reaction MoO2(acac)2(g) + 2 Si2H6(g) → Mo(s) + 2 CH3C(O)CHCCH2(g) + 4 SiO(g) + 7 H2(g), acac: acetylacetonate by RPBE//rev-vdW-DF2 (remark: this method missed its lab check, putting depositions too far uphill) -> E_elec(products) − E_elec(reactants) 8.44 eV, free energy of reaction, ΔG_r, at 200 °C and a partial pressure of 1 bar for each gas 1.00 eV, free energy of reaction, ΔG_r, at 300 °C and a partial pressure of 1 bar for each gas -0.38 eV, free energy of reaction, ΔG_r, at 400 °C and a partial pressure of 1 bar for each gas -1.75 eV
amorphous SiO2 with 4.1 OH per nm², band of the antisymmetric C-H stretch of CH3 bonded to N (the 2nd highest in wavenumber of 3 such; 2 modes per cell) at the reacting site before the step O-H* + (O)2Hf(NEtMe)2* → (O)3Hf(NEtMe)* + HNEtMe (earlier: Hf(NEtMe)4 binds at O-H and loses NEtMe as HNEtMe, then the grafted group loses NEtMe as HNEtMe to another O-H), 1.5 nm² cell by PBEsol (remark: such values missed their lab check in r2SCAN+rVV10; one small patch, and a learned potential made the glass) -> intensity-weighted band center in the harmonic approximation 2972 1/cm
interface of SiO2 on Si0.5Ge0.5(001) (strained to match Si) with a nearby Si dangling bond whose three back bonds go to Ge, O and Si, 0.7 Å into the Si0.5Ge0.5 from interface 2, total charge -1, reaction: Si-H + H in a bond of the channel → bare Si + H2 by r2SCAN + harmonic transition-state theory (remark: one path at one site in one model; the bonds that change differ from those named; only H's modes are counted, with one too many at the saddle; no tunnelling; the same calculation in HSE06 missed its lab check) -> k_H/k_D for the forward reaction at 125 °C 1.8, k_H/k_D for the forward reaction at 400 °C 1.3
amorphous indium zinc oxide with an atomic In:Zn ratio of 1:5, In atom (bonded to 5 O; 3.62 Å from the defect) at interstitial H (charge -1; as H on metal; nearest metals Zn at 1.7 Å, Zn at 1.8 Å, Zn at 2.2 Å, Zn at 2.7 Å and Zn at 2.7 Å) by r²SCAN (remark: such values missed their lab check, which had only other elements; a learned potential made the glass; usually not the lowest form at this charge) -> ¹¹⁵In quadrupolar coupling constant C_Q -184 MHz, EFG asymmetry parameter η 0.74
α-GaN, F at the N position paired with Zn at the Ga position, energetically preferred configuration in each charge state by HSE06 (remark: not checked against measurements) -> (1+/1−) thermodynamic transition level above the valence band edge 3.17 eV, shift per unit pressure of the (+1/-1) defect level measured from the valence band edge, E_T − E_V 0 meV/GPa, shift per unit pressure of the (+1/-1) trap depth measured from the conduction band edge, E_C − E_T 38 meV/GPa
hydroxylated α-Al2O3(0001), with 15.3 bridging OH per nm², C atom (in C8H17Cu2N2; bonded to 2 N and C) of the adsorbed product of the step O-H* + [Cu(iPr-amd)]2 → O-Cu2(iPr-amd)* + HiPr-amd (iPr-amd = N,N'-diisopropylacetamidinato), coverage 0.73 per nm² by r2SCAN on r2SCAN+rVV10 geometries (remark: the product may have lower forms; less sure, as electrons probably drifted into a level that the hole pulls down) -> Bader charge of C with the core hole (hole charge included) -0.19 e, adsorbate's uptake of Bader electrons in response to core ionisation (overstates the charge transfer) 0.16
VN (space group Fm-3m) by r²SCAN (remark: in r2SCAN the structure is unstable, or nearly so, even before it's strained) -> cell parameter a 4.099 Å; vs experimental value: a = 4.13 Å (B1 (rock-salt), approximate composition)
pristine Pt(111), surface Pt atom (bonded to H and 9 Pt; 0.1 Å above the adsorbate-free surface's top heavy atom) beside reacted AsH3 (split into As (on Pt) and 3 × H (on Pt)), surface coverage 0.94 nm⁻² by PBEsol ΔSCF on r2SCAN+rVV10 geometries (remark: its lab check passed, but had no case like this; other products may be lower) -> Pt 4f7/2 core-level binding energy (CLBE, Fermi-level reference, aligned to one measured peak) 71.51 eV, ΔBE(Pt 4f7/2) vs. the substrate peak 0.45 eV
pristine Co(0001), ordered monolayer of the carboxylic acid C12H22O2 (R-COOH → RCOO* + ½ H2, R = undec-10-enyl), 4.76 molecules/nm², 1 per cell by optB88-vdW on rev-vdW-DF2 geometries (remark: not checked against measurements; uncertain by about 0.2 μB) -> adsorption-induced change in the spin magnetic moment of the ferromagnetic slab -0.1 μB per molecule
(110)-oriented tungsten with 14.2 × 10¹⁴ hydrogen atoms/cm² added to its bare surface, recoil ejection of WH from the surface, recoil of 11.74 eV along the outward normal given to the entire WH group with the ligands it shares with neighbours, 10 W–W, 2 W–H and 2 H–W bonds to the surface, W 1.10 Å beneath the top atom, cell area 0.85 nm², 0 K, one trajectory, leaving fragment counted as the kicked atoms and ligands that stayed on, excluding any that detached by r2SCAN molecular dynamics -> height gained by the departing fragment at t = 16.19 fs 0.55 Å, height gained by the departing fragment at t = 31.59 fs 1.03 Å, height gained by the departing fragment at t = 48.69 fs 1.51 Å, height gained by the departing fragment at t = 70.22 fs 2.04 Å, height gained by the departing fragment at t = 94.42 fs 2.53 Å, height gained by the departing fragment at t = 125.22 fs 3.02 Å
single W adatom on a coherently strained Ir bilayer on a substrate of Rh(111) by r2SCAN+rVV10 (remark: not checked against measurements; the program warned about an electronic state; the slab's magnetism may be an artefact; the added element's arrangement is assumed) -> adatom migration barrier for hopping in the most favourable direction 0.647 eV
OsAl (space group Pm-3m), antisite disorder, long-range order parameter 0.75, where 1 is ordered and 0 random, begun with parallel moments by PBEsol (remark: relaxed without spin) -> ρ 13.1 g/cc, volumetric strain with respect to the ideal crystal with an equal number of sites (error bar of at least 0.5 percentage points) 2.1 %
capacitor stack at 0 V (film: wurtzite Ga0.67Sc0.33N (0001), both electrodes: W-terminated WN (0001)), 8 cation planes thick, ordered alloy with zigzag chains of the rarer cation, NiAs-type WN strained to fit the film, single domain by HSE06 band edges on the r2SCAN+rVV10 line-up (remark: this method missed its lab check; an interface reacted) -> electron barrier Φ_e at the interface with negative bound polarization charge 1.40 eV, conduction-band offset from the electrode Fermi level (P toward the interface) 1.43 eV, hole injection barrier at the electrode from which the polarization points away 2.88 eV, p-type Schottky barrier with polarisation pointing towards the interface 2.85 eV
gaseous Pd(OAc)2, name: bis(acetato)palladium by binary-encounter-Bethe (BEB) theory on G0W0 levels//ωB97X-D3(BJ) (remark: not checked against measurements) -> total ionization cross section at an incident electron energy of 10 eV 0.0244 Å², total ionization cross section at an incident electron energy of 12 eV 0.595 Å², total ionization cross section at an incident electron energy of 15 eV 2.38 Å², total ionization cross section at an incident electron energy of 20 eV 6.62 Å², total ionization cross section at an incident electron energy of 30 eV 13.3 Å², total ionization cross section at an incident electron energy of 50 eV 19.4 Å²
otherwise clean GaSb(110), reaction CH3* → CH2* + H* (decomposition of an adsorbed fragment; the group's H moves to a surface Ga atom that is two bonds from its site, and its C atom bonds to a surface Sb atom that is bonded to its site) at two bonded surface atoms (Ga-CH3 and Sb-H), 1.58 nm² cell by RPBE//r2SCAN+rVV10 (remark: r2SCAN+rVV10 missed its lab check on barriers; a structure isn't fully relaxed) -> activation energy 3.14 eV, E_a,rev 1.78 eV
aminated m-HfO2(001) with 3.8 bridging NH2/nm² and 3.8 bridging OH/nm², surface Hf atom (bonded to 5 O and N, and to N of the adsorbate; 1.2 Å below the adsorbate-free surface's top heavy atom) beside reacted Sn(NMe2)4 (turned into C8H25N4Sn (with H from the slab, on Hf and N)), surface coverage 0.95 nm⁻² by r2SCAN ΔSCF on r2SCAN+rVV10 geometries (remark: its lab check passed, but had no case like this; the surface is metastable, as it has a lower form; other products may be lower; less sure for a transition metal in a compound) -> ΔBE(Hf 4f7/2) vs. the substrate peak -0.05 eV, Hf 4f7/2 XPS shift due to initial-state effects, measured from the substrate's own peak -0.04 eV, core-hole screening contribution to the Hf 4f7/2 BE shift relative to the substrate signal -0.01 eV
amorphous In-Ga oxide (In:Ga = 1:5), In atom (bonded to 7 O; to 6 O without the defect; 3.41 Å from the defect) at an O vacancy with two H 3.9 and 4.1 Å away (charge 0; as two H on metals; the missing O was bonded to 3 Ga; the metals nearest to the vacant site are Ga at 2.1 Å, Ga at 2.1 Å, Ga at 2.8 Å, Ga at 2.9 Å and Ga at 2.9 Å) by r²SCAN (remark: not checked against measurements; a learned potential made the glass; includes a lasting rearrangement of the glass; with the core hole its sign may differ) -> initial-state In 1s core-level shift (CLS) from the mean In binding energy in the defect-free film 0.53 eV, initial-state chemical shift of the In 1s XPS binding energy from the same atom's defect-free value 0.09 eV
gas-phase dissociative ionization e⁻ + GeMe3(SMe) → GeMe2(SMe) + CH3⁺ + 2 e⁻ by CCSD(T)//ωB97X-D3(BJ) (remark: not checked against measurements) -> 0 K thermochemical limit for the reaction 13.17 eV
Pd_1 on Al(100) by r2SCAN+rVV10 (remark: the adatom is partly embedded, or the surface buckles under it) -> minimum adatom–Al distance in the ground-state adsorption geometry 2.37 Å, adsorption height at the most stable site, measured from the clean surface's topmost atom -0.06 Å, unsigned Hirshfeld spin moment of the adatom in its ground-state adsorption site 0.00 μ_B
gas-phase reaction Hf(MeCp)2(CH3)2 + SiH(NH2)3 → HfH(MeCp)2(CH3) + Si(CH3)(NH2)3, second reactant: a molecular model of a hydride on nitride; surface modeled: silicon nitride by ωB97M-V//ωB97X-D3(BJ) (remark: not checked against measurements) -> ΔH_r(T = 298 K) -20.9 kJ/mol, free enthalpy of reaction Δ_rG at 100 °C and 1 bar -26.3 kJ/mol, free enthalpy of reaction Δ_rG at 200 °C and 1 bar -27.4 kJ/mol, free enthalpy of reaction Δ_rG at 300 °C and 1 bar -28.4 kJ/mol, free enthalpy of reaction Δ_rG at 400 °C and 1 bar -29.3 kJ/mol
fluorinated m-ZrO2 (001) bearing 7.5 bridge-bonded F per nm², recoil ejection of ZrF2 from the surface, one trajectory at a recoil energy of 13.88 eV, collective outward-normal kick to ZrF2 including bridging ligands, 4 Zr-O and 2 F-Zr surface bonds, Zr 1.14 Å below the highest atom, 1.07 nm² cell, 0 K by r2SCAN molecular dynamics -> potential energy gained by the system at time 13.13 fs 2.15 eV, potential energy gained by the system at time 24.28 fs 3.86 eV, potential energy gained by the system at time 39.28 fs 5.85 eV, potential energy gained by the system at time 56.26 fs 7.71 eV, potential energy gained by the system at time 76.46 fs 9.04 eV, potential energy gained by the system at time 102.79 fs 8.74 eV
amorphous gallium zinc oxide with an atomic Ga:Zn ratio of 1:5, Zn atom (with a share of the trapped electrons; neighbours O at 2.02, 2.05 and 2.19 Å; nearest metal Zn at 2.45 Å; 3.25 Å from the defect) at an O vacancy holding one H (charge -1; as H on metal; the missing O was bonded to 2 Ga and 1 Zn; nearest metals Ga at 1.6 Å, Zn at 2.0 Å, Ga at 2.9 Å, Zn at 3.0 Å and Zn at 3.3 Å) by r²SCAN (remark: such values missed their lab check; a learned potential made the glass; metals trap two of the electrons, and in HSE06 such forms are almost never as stable as charge +1) -> zinc-67 quadrupolar coupling C_Q 20.5 MHz, EFG asymmetry parameter η 0.80
ZrN (space group Fm-3m), Be at the Zr position by r²SCAN -> QTAIM atomic charge q(Be) 1.72 e, local magnetic moment on Be 0 μ_B, V_rel -3.9 Å3, d_min(Be-N) 1.77 Å
W2C (space group P-31m), diffusion of interstitial N, kick-out ground state (N substituting for C, the C ejected), highest-energy transition state for 2D diffusion within the (001) plane, 4 W neighbours of N by r²SCAN (remark: rough, from a coarse k-mesh) -> V_rel 7.2 Å3